DFT results

With PBE0-D3(BJ), we obtain for the gas-phase reaction GaCl2(OtBu) → GaCl2(OH) + Me2C=CH2 (remark: not checked against measurements) a reaction enthalpy ΔHr at T = 298 K of 66.1 kJ/mol and a reaction entropy at 298 K and 1 bar of 186 J/(mol K). Calculations on MoO2Cl2 adsorbed on a full inhibitor layer of HCOOH (bound by HCOOH + NH2* → CHO2* + NH3; 4.3 per nm²) on amorphous Si3N4 with 4.3 NH2 and 4.3 NH per nm² (1.16 nm² cell) with transition-state theory on rev-vdW-DF2//r2SCAN+rVV10 (remark: not checked against measurements; one patch of a glass that a learned potential made; the slab has a lower form; with estimated vibrations) yield an Arrhenius parameter Ea of molecular desorption at 400 °C of 0.60 eV, a 250 °C rate constant for desorption as the intact molecule, as log10(k/s⁻¹) of 11.5 and a 400 °C rate constant for desorption as the intact molecule, as log10(k/s⁻¹) of 12.8. With CCSD(T)//ωB97X-D3(BJ), we obtain for the gas-phase DEA reaction SiClBr + e⁻ → SiCl + Br⁻ (remark: not checked against measurements) a thermochemical threshold at 0 K of 0.42 eV. With r2SCAN+rVV10, we obtain for the reaction [C8H17S]* + Ru(EtCp)2 → EtCp* + [C8H17S]Ru(EtCp) (Ru(EtCp)2 = bis(ethylcyclopentadienyl)ruthenium) at a full inhibitor layer of 1-octanethiol (bound by OctSH → C8H17S* + ½ H2; 6.1 per nm²), less one molecule per cell, on bare Cu(111) slab (1.48 nm² cell) (remark: not checked against measurements; a higher saddle may lie on the way; an inhibitor lifts off the surface, over an unknown barrier; from a constrained structure, not a true saddle; includes a rearrangement of the surface; the top may be a constrained point on the way into the layer) a ΔETS (vs. separated reactants) of 2.22 eV. Calculations on an In atom (bonded to 5 O at 2.03 to 2.32 Å) in amorphous indium-zinc oxide (1:2 In:Zn) (defect-free, quenched sample 1) with HSE06 on r2SCAN geometries (remark: such values missed their lab check, which had only other elements; a learned potential made the glass; the sign means little, as η is near 1) yield an indium-115 quadrupolar coupling C_Q of -329 MHz. Calculations on an In atom (bonded to 5 O and 1 H; to 6 O without the defect; 2.35 Å from the defect) at an O vacancy holding one H (charge -1; as H on metal; the missing O was bonded to 2 In and 1 Ga; nearest metals Ga at 1.8 Å, In at 2.2 Å, In at 2.4 Å, Ga at 3.4 Å and Zn at 3.5 Å) in amorphous mixed oxide of indium, gallium and zinc in the atomic proportions 3:1:2 with r²SCAN (remark: such values missed their lab check, which had only other elements; a learned potential made the glass; it may ionize in a larger cell; metals trap two of the electrons, and in HSE06 such forms are almost never as stable as charge +1) yield an indium-115 quadrupolar coupling C_Q of -221 MHz and an electric field gradient asymmetry parameter of 0.15. Calculations on gaseous SeBr4⁺ (doublet, rearranged, cation of: selenium tetrabromide) with ωB97X-D3(BJ) yield a smallest Se–Br separation of 2.226 Å. With DLPNO-CCSD(T)/CBS//B3LYP-D4 plus ωB97M-V/SMD solvation, we obtain for Si–O bond scission in Si(CH3)(OH)2–OH (low-k SiCOH cluster model) by HF together with H3O⁺ in water (3 further explicit waters, etchant at 1 mol/L, its parts already together, associative path) (remark: this method missed its lab check; in ωB97M-V/SMD it lies below a neighboring minimum, so is no barrier from that side) a ΔG_TS2 relative to the free reactants (Si-O breaking, T = 25 °C) of 17.5 kJ/mol. Calculations on penetration of atomic hydrogen into the silicon-terminated (011) surface of PtSi (axes b < a < c, 1.3 H atoms/nm², from its most stable site on the surface to that up to 2.37 Å deep, no tunneling) with rev-vdW-DF2 + harmonic transition-state theory (remark: not checked against measurements; run without spin, though it may be magnetic) yield a log10 of the rate coefficient in 1/s at 200 °C of -6.9, a log10 of the rate coefficient in 1/s at 300 °C of -3.4 and a log10 of the rate coefficient in 1/s at 400 °C of -0.9. With r2SCAN+rVV10, we obtain for a surface Mo atom (bonded to H and 10 Mo, and to C of the adsorbate; level with the adsorbate-free surface's top heavy atom) beside reacted thiophene (rearranged) on Mo(110) (clean surface) (coverage 0.89 per nm²) (remark: other products may be lower) a bonded Mo–H distance of 2.02 Å, a smallest bonded Mo–Mo distance of 2.64 Å, a longest Mo–Mo bond of 3.18 Å and a bond length between surface Mo and adsorbate C of 2.21 Å. With PBE0-D3(BJ)/SMD//B3LYP-D4 with 12 explicit outer waters, we obtain for the 2-electron reduction of [Sb(OH)4(H2O)2]⁺ to [Sb(OH)4]⁻ and 2 H2O in aqueous solution (remark: the method's mean absolute error on like measurements is 0.19 V) a standard electrode potential vs SHE of 0.33 V. With optB88-vdW//rev-vdW-DF2, we obtain for the reaction cyclo[CH2CHCHCHCHCH]* → C6H6* + H* on N/Ti-terminated TiN(100) (remark: the same calculation in rev-vdW-DF2 missed its lab check) an activation barrier relative to the adsorbed reactant of 0.67 eV. With r2SCAN with semicore states, we obtain for an In atom (bonded to 5 O at 2.05 to 2.24 Å) (the lower in coupling of 2 such) in amorphous indium-gallium oxide (3:1 In:Ga) (defect-free, quenched sample 3) (remark: such values missed their lab check, which had only other elements; a learned potential made the glass) an indium-115 quadrupolar coupling C_Q of 102 MHz. With LDA, we obtain for rutile TiO2 ((110) film strained 50% of the way to the lattice of WO2, space group Imma, the ideal rutile cell's axes a ≤ b) (remark: not checked against measurements) an a-axis lattice constant of 4.643 Å, a b-axis length of 4.643 Å, a cell parameter along the c axis of 2.837 Å, a volume per formula unit of 30.57 Å3 and a largest departure of a unit-cell angle from 90° of 1.6 °. Calculations on an O atom (neighbours Zn at 1.96 Å (which has 4 O), Zn at 1.99 Å (4 O), Zn at 2.04 Å (4 O), Zn at 2.07 Å (4 O); 2.34 Å from the defect) at interstitial H (charge 0; as H on metal; nearest metals Zn at 1.7 Å, Zn at 2.0 Å, Zn at 2.5 Å, In at 2.6 Å and Zn at 3.0 Å) in amorphous mixed oxide of indium, gallium and zinc in the atomic proportions 5:1:6 with LAK on r2SCAN geometries (remark: a learned potential made the glass; the structure isn't a minimum in HSE06; this form is never the stable one in HSE06) yield an A_iso(¹⁷O) of -46.0 MHz, an oxygen-17 principal hyperfine parameter A of smallest magnitude of -15.0 MHz, a principal value of A(¹⁷O) with the second-largest magnitude of -15.0 MHz and a largest-magnitude principal component of the oxygen-17 hyperfine interaction of -108 MHz. With harmonic transition-state theory on r2SCAN+rVV10//rev-vdW-DF2, we obtain for the Ti(CH3)Cl3* → Ti(CH3)Cl2* + Cl* step on the Al-terminated γ-TiAl(110) slab (remark: the same calculation in rev-vdW-DF2 missed its lab check on barriers; the slab's lower magnetic state isn't used) a lg(k_fwd/s⁻¹) at 200 °C of 7.1, a lg(k_fwd/s⁻¹) at 300 °C of 8.2, a lg(k_fwd/s⁻¹) at 400 °C of 9.0 and a reactive sticking coefficient at 300 °C (log10) of 0.0. Calculations on a Ni interstitial in rhombohedral MoS2 with r2SCAN+rVV10 with HSE06 band edges (remark: a lower state may be missing; less sure for a partly filled d or f shell) yield a (+1/0) level relative to the valence band maximum of 0.17 eV and a donor ionization energy (+1/0) of 1.25 eV. Calculations on breakup of surface-bound P2 into 2 adsorbed P on Al3Ta(110) terminated by Al with optB88-vdW//rev-vdW-DF2 (remark: not checked against measurements) yield a ΔEr (each adsorbed species calculated separately) of 0.19 eV. Calculations on wurtzite AlN doped with 16.7% La on the cation sites ((0001) film at -2% biaxial strain, one quasi-random Al40La8N48 cell) with r²SCAN (remark: not checked against measurements) yield an a-axis lattice constant of 3.186 Å and a unit-cell edge c of 5.269 Å. With HSE06 on r2SCAN geometries, we obtain for an H atom (of a hydroxyl; nearest O at 0.973 and 2.13 Å; its O has In at 2.24 Å (which has 5 O), In at 2.28 Å (6 O), In at 2.40 Å (5 O)) at interstitial H (charge -1; as a hydroxyl; nearest metals Zn at 2.4 Å, Zn at 2.6 Å, In at 2.8 Å, In at 2.8 Å and In at 2.9 Å) in InGaZnO4 (amorphous) (remark: such values missed their lab check, which had only other elements; a learned potential made the glass; it may ionize in a larger cell; metals trap two of the electrons, and in HSE06 such forms are almost never as stable as charge +1) a nuclear quadrupole coupling constant C_Q of ²H of 0.277 MHz and an electric field gradient asymmetry parameter of 0.04. Calculations on the dissociation of gaseous BiH into Bi and H atoms with r2SCAN-D4//ωB97X-D3(BJ) (remark: not checked against measurements) yield a bond cleavage energy at 0 K of 2.22 eV. Calculations on wurtzite GaN co-doped with Zn (8.33% of cation sites) and Hf (8.33% of cation sites) (stress-free, one quasi-random Ga40Zn4Hf4N48 cell, single domain) with LDA (remark: not checked against measurements) yield a second-order elastic constant C11 of 332 GPa, a second-order elastic constant C12 of 141 GPa, a second-order elastic constant C13 of 112 GPa, a second-order elastic constant C33 of 340 GPa and a second-order elastic constant C44 of 84 GPa. Calculations on the gas-phase dissociative electron attachment e⁻ + CoCl2(NCMe) → CoCl(NCMe) + Cl⁻ (NCMe: acetonitrile) with ωB97M-V//ωB97X-D3(BJ) (remark: not checked against measurements) yield a thermochemical threshold at 0 K of -0.11 eV. With PBEsol ΔSCF on r2SCAN+rVV10 geometries, we obtain for a C atom (bonded to 3 H and O; one of 4 alike) of intact adsorbed Sn(OMe)4 on α-cristobalite SiO2(101) slab with single (Q3) silanols at a coverage of 4.9 nm⁻² (coverage 0.61 per nm²) (remark: not checked against measurements) a core-level C 1s binding-energy shift (relative to C bonded to 3 H and O in gaseous Sn(OMe)4) of -0.55 eV. Calculations on a N interstitial in HfO2 [Pca2_1] (in the lowest form on its migration path) with HSE06 (remark: depends on the cell's size; a rival form or path lies close; not checked against measurements) yield a lowest principal value of the force dipole tensor at defect charge q = -3, Fermi level at the top of the valence band (positive when it dilates the crystal) of 4.9 eV, an elastic dipole tensor, middle principal component, q = -3, EF at VBM, positive if the defect expands the lattice of 15.9 eV and a highest elastic dipole principal value for the defect with charge -3, Fermi level at the top of the valence band (expansion positive) of 26.5 eV. Calculations on Ti_2 adsorbed on a 2D h-BN monolayer (lowest form found, unreacted with the surface) with HSE06+D3(BJ)//r2SCAN+rVV10 (remark: the same calculation in r2SCAN+rVV10 missed its lab check) yield an energy gain per atom on clustering of isolated adatoms (positive if clustering is favorable) of 0.50 eV, an E_(N−1) + E1 − EN (adsorbed clusters and isolated adatom) of 0.99 eV and an E_bind per atom, free-atom reference (positive = stable) of 1.16 eV. Calculations on the reaction Co(tmeda)Cl2(g) + 6 SiHCl3(g) → CoSi(s) + tmeda(g) + 5 SiCl4(g) + 3 H2(g) (tmeda: tetramethylethylenediamine) with r2SCAN+rVV10//rev-vdW-DF2 (remark: this method missed its lab check, putting depositions too far uphill) yield an electronic energy of reaction of -1.12 eV, a Gibbs free energy change at 200 °C for gaseous reactants and products each at 1 bar of -1.90 eV, a Gibbs free energy change at 300 °C for gaseous reactants and products each at 1 bar of -2.02 eV and a Gibbs free energy change at 400 °C for gaseous reactants and products each at 1 bar of -2.14 eV. Calculations on the reaction O-[C3H9Si]* + AlMe3 → O-AlMe2* + [C3H9Si]Me (AlMe3 = trimethylaluminium) at a full inhibitor layer of (dimethylamino)trimethylsilane (bound by SiMe3(NMe2) + H* → SiC3H9* + C2H7N; 2.7 per nm²) on amorphous Al2O3 with 7.2 OH per nm² (1.11 nm² cell) with rev-vdW-DF2//r2SCAN+rVV10 (remark: not checked against measurements; one patch of a glass that a learned potential made; the slab has a lower form) yield a ΔETS (vs. separated reactants) of 0.69 eV, an ETS − EIS, with the adsorbed state as initial state (IS) of 1.34 eV, a reaction energy before product desorption, relative to the separated reactants of -0.47 eV and a reaction energy from the separated reactants to the separated products of 0.02 eV. With PBE0-D3(BJ)//ωB97X-D3(BJ), we obtain for the appearance of Nb⁺ from gas-phase NbI under electron impact (co-products: I + 2 e⁻) (remark: not checked against measurements; includes a large, rough spin-orbit shift; an atom's spin-orbit lowering may be too small) a thermochemical threshold at 0 K of 10.05 eV. Calculations on a Zn atom (bonded to 4 O at 1.89 to 2.09 Å) in amorphous mixed oxide of indium, gallium and zinc in the atomic proportions 1:3:2 (defect-free, quenched sample 4) with LAK on r2SCAN geometries (remark: such values missed their lab check; a learned potential made the glass) yield a C_Q (e²qQ/h) of ⁶⁷Zn of 23.1 MHz. With PBE0-D3(BJ)/SMD//B3LYP-D4 with no outer waters, we obtain for the aqueous conversion of [Y(C4H4O6)(H2O)5]⁺ (dodecahedral, singlet, ligand bound by 1 alcohol OH and 2 carboxyl O, protonated at alcohol O and coordinated alcohol O) to [Y(C4H4O6)(H2O)6]⁺ (dodecahedral, singlet, ligand bound by 1 alcohol OH and 1 carboxyl O, protonated at alcohol O and coordinated alcohol O) (balanced by liquid water; ligand, in any protonation state: L-tartrate) (remark: not checked against measurements) a standard Gibbs free energy change at 25 °C of 24.7 kJ/mol. With ωB97X-D3(BJ), we obtain for gaseous Rh(PF3)3⁺ (singlet, cation of: tris(trifluorophosphine)rhodium) a ZPVE of 0.918 eV.